{"compound": "gas-phase reaction GeEtCl3 → GeHCl3 + C2H4", "method": "transition-state theory on CCSD(T)//PBE0-D3(BJ)", "remark": "not checked against measurements", "log10 of the high-pressure rate constant in s⁻¹ (200 °C)": -28.3, "log10 of the high-pressure rate constant in s⁻¹ (300 °C)": -21.1, "log10 of the high-pressure rate constant in s⁻¹ (400 °C)": -16.0}
{"compound": "low-density a-InGaZnO4 (ρ = 4.75 g/cm³)", "system": "O atom (bonded to 1 In, 2 Ga and 1 Zn at 1.86 to 2.41 Å), pristine structure from quench run 6", "method": "r2SCAN with semicore states", "remark": "such values missed their lab check; a learned potential made the glass", "quadrupole coupling C_Q of ¹⁷O [MHz]": 2.80}
{"compound": "amorphous Al2O3 with 7.2 OH per nm²", "system": "reaction O-H* + WCl5 → O-WCl4* + HCl at a full inhibitor layer of acetic acid (bound by AcOH + OH* → C2H3O2* + H2O; 5.4 per nm²), 1.11 nm² cell", "method": "r2SCAN+rVV10", "remark": "not checked against measurements; a surface atom is drawn up, over an unknown barrier; one patch of a glass that a learned potential made; other bonds change too; the reference layer relaxed to a lower form; the slab has a lower form", "reaction energy (from the separated reactants to the separated products) [eV]": 0.85}
{"compound": "wurtzite Al0.75Sc0.25N co-doped with Be on 4.17% of cation sites and O on 4.17% of anion sites", "system": "stress-free, Al34Sc12Be2N46O2 SQS supercell, one configuration, monodomain", "method": "HSE06 hybrid DFT", "remark": "not checked against measurements", "elastic constant C11 [GPa]": 320, "elastic constant C12 [GPa]": 142, "elastic constant C13 [GPa]": 127, "elastic constant C33 [GPa]": 239, "elastic constant C44 [GPa]": 107}
{"compound": "the gas-phase dissociative electron attachment e⁻ + BMeCl2 → BCl2 + CH3⁻", "method": "r2SCAN-D4//ωB97X-D3(BJ)", "remark": "not checked against measurements", "thermochemical threshold energy at 0 K [eV]": 4.30}
{"compound": "[TiO(SO4)(H2O)4] species in an aqueous medium", "system": "distorted octahedral, singlet, ligand bound by 1 sulfuryl O; ligand, in any protonation state: sulfate", "method": "B3LYP-D4/C-PCM with no outer waters", "bond length from Ti to the ligand's sulfuryl O [Å]": 1.952, "bond length from Ti to oxo [Å]": 1.632, "shortest bond length from Ti to water [Å]": 2.084, "longest bond length from Ti to water [Å]": 2.354}
{"compound": "surface-bound CH3CH(CH2)CH3 on the mixed Al/Sc-terminated (111) plane of Al3Sc", "system": "slab cell with a surface area of 1.16 nm²", "method": "RPBE//rev-vdW-DF2", "remark": "not checked against measurements; the surface itself rearranges; a forced packing, past saturation", "mean formation energy per adsorbate (6.0 per nm², against CH4(g) and H2(g)) [eV]": 4.83}
{"compound": "HfZrO4", "space_group": "#65", "system": "P_Zr", "method": "DD-RSH-CAM", "remark": "this method missed its lab check", "highest stable charge [e]": 1, "lowest stable charge [e]": -1}
{"compound": "non-crystalline In–Ga–Zn oxide with [In]:[Ga]:[Zn] = 5:1:6", "system": "In atom (bonded to 4 O; 3.88 Å from the defect) at an O vacancy holding one H (charge +1; as H on metal; the missing O was bonded to 1 In, 1 Ga and 1 Zn; nearest metals Ga at 1.8 Å, Zn at 2.0 Å, In at 2.5 Å, Zn at 3.3 Å and In at 3.8 Å)", "method": "r2SCAN meta-GGA", "remark": "such values missed their lab check, which had only other elements; a learned potential made the glass", "quadrupole coupling C_Q of ¹¹⁵In [MHz]": 276, "field-gradient asymmetry η": 0.74}
{"compound": "α-GeSe", "space_group": "Pnma", "system": "In on Ge's site", "method": "r2SCAN+rVV10 with HSE06 band edges", "remark": "this method missed its lab check", "transition level above valence band (0/-1) [eV]": 0.33, "transition level below conduction band (0/-1) [eV]": 1.03}
{"compound": "CH3C(CH2)CH3 on Al/Ni-terminated NiAl(110)", "method": "rev-vdW-DF2", "remark": "this method missed its lab check on binding energies", "harmonic free energy of adsorption at 10 Pa (200 °C) [eV]": 0.65, "harmonic free energy of adsorption at 10 Pa (300 °C) [eV]": 0.88, "harmonic free energy of adsorption at 10 Pa (400 °C) [eV]": 1.10}
{"compound": "gas-phase reaction Hf(CH3O)(MeCp)2(CH3) + B(OH)(OSiH3)2 → Hf(OB(OSiH3)2)(CH3O)(MeCp)(CH3) + MeCpH", "system": "second reactant: a molecular model of boron's hydroxyl; surface modeled: silica; MeCpH: 1-methylcyclopentadiene", "method": "PBE0-D3(BJ)//ωB97X-D3(BJ)", "remark": "not checked against measurements; part of the path wasn't followed, so the barrier may be higher", "activation enthalpy at 298 K (from separated reactants, singlet path) [kJ/mol]": 57.2}
{"compound": "4H-SiC", "space_group": "#186", "system": "(N_C + F_i) complex, ground-state configuration in each charge state", "method": "DD-r2SCAN", "remark": "not checked against measurements", "lowest principal value of the elastic dipole (positive if it expands the crystal) (charge 0) [eV]": 7.5, "middle principal value of the elastic dipole (positive if it expands the crystal) (charge 0) [eV]": 8.7, "highest principal value of the elastic dipole (positive if it expands the crystal) (charge 0) [eV]": 9.1}
{"compound": "RuCp2 adsorbed on amorphous SiO2 with 4.1 OH per nm²", "system": "coverage 0.69 per nm², intact", "method": "CCSD(T)-corrected RPA+rSE//r2SCAN+rVV10", "remark": "not checked against measurements; the cluster correction is less sure than usual; one small patch, and a learned potential made the glass; the surface is metastable, as it has a lower form", "adsorption energy (negative if bound) [eV]": -0.86}
{"compound": "amorphous In-Ga-O with In:Ga = 1:1", "system": "In atom (bonded to 5 O; to 6 O without the defect; 3.05 Å from the defect) at an O vacancy holding one H (charge -1; as H on metal; the missing O was bonded to 3 In and 1 Ga; nearest metals Ga at 1.7 Å, In at 1.8 Å, In at 2.5 Å, Ga at 3.6 Å and Ga at 3.7 Å)", "method": "r2SCAN meta-GGA", "remark": "not checked against measurements; a learned potential made the glass; metals trap two of the electrons, and in HSE06 such forms are almost never as stable as charge +1; without the cell's charged background, about 0.2 eV higher per unit of positive charge; with the core hole its sign may differ", "initial-state In 1s binding-energy shift (relative to its element's mean in the defect-free film) [eV]": -0.11, "initial-state In 1s binding-energy shift (relative to the same atom without the defect) [eV]": 0.18}
{"compound": "reaction Al(dmap)(CH3)* → Al(CH3)* + dmap* on Cu(111)", "system": "dmap: 1-dimethylamino-2-propoxide", "method": "r2SCAN+rVV10//rev-vdW-DF2", "remark": "this method puts whole depositions too far uphill", "reaction energy (each species adsorbed separately) [eV]": 0.84}
{"compound": "wurtzite AlN", "system": "V_Al, charge -2, spin 1/2, about Cs symmetry, nucleus: Al with 4 N at 1.88 to 1.90 Å, 4.62 Å from the atom with the most spin, mean of 2 alike", "method": "HSE06 hybrid DFT", "remark": "the isotropic part lacks core polarization", "isotropic ²⁷Al hyperfine coupling a [MHz]": 1.04, "axial ²⁷Al hyperfine coupling b (A∥ = a + 2b) [MHz]": 1.08}
{"compound": "N on O's site in amorphous In-Zn oxide (In:Zn = 1:1)", "system": "at an O site originally bonded to Zn at 1.95 Å, In at 2.07 Å, Zn at 2.08 Å, In at 2.14 Å", "method": "HSE06 hybrid DFT", "remark": "a learned potential made the glass; not checked against measurements, and a related check on crystals missed; one site in one model", "reaction energy of filling the O vacancy (negative if favourable) (from ½N2, charge 0 when empty and -1 when filled, Fermi level at the conduction band minimum) [eV]": 0.76, "reaction energy of filling the O vacancy (negative if favourable) (from ½N2, charge +2 when empty and -1 when filled, Fermi level at the conduction band minimum) [eV]": 0.63}
{"compound": "O_Si defect in the topmost plane of the Si-terminated (111) surface of CoSi2", "system": "oxygen relaxes away from the ideal site", "method": "r2SCAN+rVV10 on rescaled rev-vdW-DF2 geometries", "remark": "the same calculation in rev-vdW-DF2 missed its lab check on pure metals; the thin clean slab is slightly more stable with its upper planes slid; reference state: in this small cell a structure with slid planes lies lower", "segregation energy (from the like site 6.1 Å deep, negative if this site is favored) [eV]": -1.60}
{"compound": "t-HfO2 (P42/nmc) with 3.12% N on the anion sites and 1.56% compensating O vacancies (per O site)", "system": "Hf32O61N2 cell, energetically most favorable orientation of this phase when held to the polar phase's (111) plane at +2% equibiaxial strain", "method": "DFT-LDA", "remark": "not checked against measurements; the tetragonal cell is distorted, and is tetragonal only on average", "calculated band gap (counting any defect levels) [eV]": 3.91}
{"compound": "t-phase (P42/nmc) Hf0.5Zr0.5O2 with Y and Ti dopants on 6.25% and 3.12% of the cation sites and compensating vacancies on 1.56% of the O sublattice", "system": "fully relaxed Zr15Hf14Y2TiO63 supercell, one special quasi-random structure", "method": "r2SCAN+rVV10", "mean Bader charge of Y [e]": 2.26, "mean Bader charge of Hf [e]": 2.74, "mean Bader charge of Zr [e]": 2.69, "mean Bader charge of Ti [e]": 2.32, "mean Bader charge of O [e]": -1.36}
{"compound": "perfect crystal of bcc Mo", "system": "mode I loading normal to (114) at 0 K, fixed cross-section, no shear, slip suppressed by the minimum cell size, tension positive", "method": "r2SCAN meta-GGA", "normal stress (at 18% strain) [GPa]": 41.1, "normal stress (at 21% strain) [GPa]": 41.8, "normal stress (at 24% strain) [GPa]": 41.9, "normal stress (at 24.75% strain) [GPa]": 41.9, "normal stress (at 25.5% strain) [GPa]": 41.9, "normal stress (at 27% strain) [GPa]": 41.8}
{"compound": "non-crystalline In–Ga–Zn oxide with [In]:[Ga]:[Zn] = 4:1:1", "system": "Ga atom (bonded to 4 O; 3.91 Å from the defect) at interstitial H (charge -1; as a hydroxyl; nearest metals In at 2.4 Å, In at 2.4 Å, In at 2.5 Å, In at 2.9 Å and Ga at 3.0 Å)", "method": "r2SCAN meta-GGA", "remark": "such values missed their lab check; a learned potential made the glass; metals trap two of the electrons, and in HSE06 such forms are almost never as stable as charge +1; includes a lasting rearrangement of the glass", "quadrupole coupling C_Q of ⁷¹Ga [MHz]": 17.5, "field-gradient asymmetry η": 0.84}
{"compound": "polar orthorhombic (Pca21) HfO2 with Cd on 9.38% of the cation sites and compensating vacancies on 4.69% of the O sites", "system": "stress-free, one quasi-random Hf29Cd3O61 cell", "method": "HSE06 hybrid DFT", "remark": "not checked against measurements", "calculated band gap (counting any defect levels) [eV]": 4.52}